First-principles data

Cu substituting for W in free-standing monolayer 2H-WS2; HSE06; most stable charge with Fermi level in mid gap: 0.00 e; highest stable charge: 1 e; lowest stable charge: -1 e